1. bare AlN(10-10), ordered monolayer of the phosphonic acid C11H23O3P (R-PO(OH)2 → RPO3H* + H*, R = undec-10-enyl, H* on a surface anion), 4.32 molecules per nm², 2 per cell: rev-vdW-DF2 (remark: not checked against measurements; protons moved, so the layer isn't quite the equation's product; the molecules pull a cation off the surface, and may etch it) ΔE_rxn per molecule (vs uncoated surface + gas, negative if favourable) -6.37 eV, reaction energy per unit area relative to the uncoated surface and gas-phase molecules (negative = favorable) -27.5 eV/nm²
2. F-43m ZnSe host with nitrogen incorporated at 1.56% of the selenium lattice positions (3.4×10²⁰ cm⁻³), periodically doped with neutral impurities, r2SCAN cell parameters from before doping, excluding SOC: TASK on r²SCAN geometries (remark: not checked against measurements) EV(doped) − EV(undoped) with the host cores aligned 0.014 eV, valence-band-edge spectral weight after doping 97 %, N contribution to the valence band maximum 2.2 %, energy shift of the bottom of the conduction band on doping, with the cores of the host atoms lined up -0.088 eV, remaining spectral weight at the bottom of the conduction band 95 %, CBM weight on N 1.8 %
3. Σ3 (11-1)/(-1-15)[1-10] asymmetric tilt grain boundary in fcc Cu, tensile loading along the GB normal, 0 K, lateral cell constrained, 39 sites, minimum in-plane width 2.5 Å, GBs 14 Å apart: RPBE (remark: not checked against measurements) change in the ideal tensile strength from the weaker perfect grain's (that being pulled the same way in its smallest cell) -29.2 %
4. Mo solute at the fcc Ir Σ7 (321)[-111] STGB, substitutional (Ir replaced), solute loading 1.21 atoms per nm²: DFT (r2SCAN) (remark: the solute's site lies off the boundary plane) minimum Mo-Ir distance 2.60 Å, Bader-analysis charge state of the molybdenum solute (negative = electrons gained) 1.23 e, normal expansion relative to the clean grain boundary 0.00 Å
5. tetragonal Ti₂CN (space group I4₁/amd, no. 141), vacancy-mediated Sb diffusion, ordered-alloy cell, substitutional defect at Ti as a complex with a Ti monovacancy: DFT (r2SCAN) net atomic charge of Sb from Bader analysis, lowest-energy state 2.13 e, magnetic moment of the antimony atom in the minimum-energy configuration 0 Bohr magnetons, relaxation volume in the lowest-energy state 4.6 Å3, closest Sb-C contact in the lowest-energy structure 2.10 Å, closest Sb-N contact in the lowest-energy structure 2.17 Å
6. cubic rhodium (space group Fm-3m, no. 225), (111) cleavage through a layer of substitutional Sn on Rh sites, tin sheet concentration 4.0/nm², equivalent to 1 in every 4 primitive planar cells, neutral supercell, split at an interlayer distance of 2.19 Å: DFT (r2SCAN) cohesive stress at a rigid separation of 0.25 Å 25.8 GPa, cohesive stress at a rigid separation of 0.45 Å 30.0 GPa, cohesive stress at a rigid separation of 0.65 Å 28.0 GPa, cohesive stress at a rigid separation of 0.9 Å 22.8 GPa, cohesive stress at a rigid separation of 1.4 Å 12.7 GPa, cohesive stress at a rigid separation of 2.2 Å 4.20 GPa
7. O* on Mo(321) with 2.7 pre-adsorbed CH₂CHCH₂* per nm², supercell area of 1.11 nm²: optB88-vdW//rev-vdW-DF2 (remark: the same calculation in rev-vdW-DF2 missed its lab check on clean surfaces) formation energy (reference species: H₂O(g), H₂(g)) -1.84 eV, shift in adsorption energy vs. the clean surface (positive if weaker) 0.05 eV
8. 4H-silicon carbide, As–C complex (As_Si–Cᵢ), 4H polytype, charge 0, Cs symmetry, local vibrational mode: the 2nd highest of 2, mostly of atoms other than the defect's C, in a phonon gap: DFT (r2SCAN) (remark: its lab check passed, but had no case like this) harm. freq. 717 cm-1
9. reaction Al(CH3CH(CH2)CH3)2(iPr-amd)* → Al(CH3CH(CH2)CH3)(iPr-amd)* + CH3CH(CH2)CH3* on Al-terminated NiAl(100), iPr-amd: N,N'-diisopropylacetamidinate: RPBE//rev-vdW-DF2 (remark: the reactant is unbound in this method, so this means little) energy barrier for the surface reaction from the adsorbed initial state 0.47 eV
10. a single Ni adatom on two layers of pseudomorphic Ni on Ru(0001): transition-state theory on r²SCAN+rVV10 (remark: not checked against measurements; a lower route may have been missed; it's partly embedded in the top layer; the added element's arrangement is assumed; the prefactor is assumed, and may be tenfold off; only a scale, as the barrier is under 3 kT) adatom-surface atom exchange rate per path at 250 °C 6.5e+11 s⁻¹, adatom-surface atom exchange rate per path at 400 °C 1.6e+12 s⁻¹
11. fluorinated hexagonal wurtzite (P6_3mc) ZnO(10-10) with 11.9 F/nm², ligand transfer F* + Si(CH3)3(OCH3) → OCH3* + SiF(CH3)3, which hands OCH3 to a top Zn atom (originally bonded to 4 F and 1 O), 1.34 nm² supercell: r²SCAN+rVV10 (remark: the surface is metastable, as it has a lower form) d(O–Zn) of the new bond in the product 1.93 Å
12. hydroxylated monoclinic ZrO2(-111), with 4.5 bridging OH per nm², reaction O-H* + Zr(MeCp)2Me(OMe) → O-Zr(MeCp)2Me* + MeOH (first ligand exchange), 1.33 nm² cell: RPBE//r²SCAN+rVV10 (remark: not checked against measurements; includes a rearrangement of the surface) E(pre-reaction complex) − E(surface) − E(gas-phase reactant) 1.02 eV
13. zinc-blende GaAs (space group F-43m), Cu on Ga's site next to N on As's site, in its lowest form at each charge: hybrid DFT (HSE06) (-1/-2) charge transition level above the VBM at -1.5% hydrostatic volume change 0.471 eV, (-1/-2) charge transition level above the VBM at +1.5% hydrostatic volume change 0.457 eV, (-1/-2) transition level above the valence band maximum under -2% biaxial (001) in-plane strain, for the lowest-energy orientation 0.457 eV, (-1/-2) transition level above the valence band maximum under +2% biaxial (001) in-plane strain, for the lowest-energy orientation 0.372 eV, (-1/-2) charge transition level above the VBM at -1% strain under uniaxial stress along [110], most favorable defect orientation 0.454 eV, (-1/-2) charge transition level above the VBM at +1% strain under uniaxial stress along [110], most favorable defect orientation 0.444 eV
14. monoclinic HfO₂, space group P21/c, with Y on 12.5% and Mo on 6.25% of cation sites, 0 GPa, Hf₂₆Y₄Mo₂O₆₄ quasirandom supercell, single configuration: DFT-PBEsol (remark: not checked against measurements) smallest pseudocubic lattice constant 5.126 Å, median of the three pseudocubic lattice parameters 5.202 Å, pseudocubic long-axis length 5.284 Å
15. zinc-blende ZnSe (space group F-43m), vacancy of Zn next to a vacancy of Zn, charge -2, atom: Se with 3 Zn at 2.38 to 2.41 Å, 2.3 Å from the defect: PBEsol ΔSCF on r²SCAN geometries (remark: such values missed their lab check, which had only other elements) change in selenium 3d binding energy from its perfect-crystal value -1.32 eV
16. TiC(100)-supported Pt_3 cluster (bare support), before reaction with the surface: RPBE (remark: the same calculation in r2SCAN+rVV10 missed its lab check) ΔE(upright or heaped − flat-lying) 0.69 eV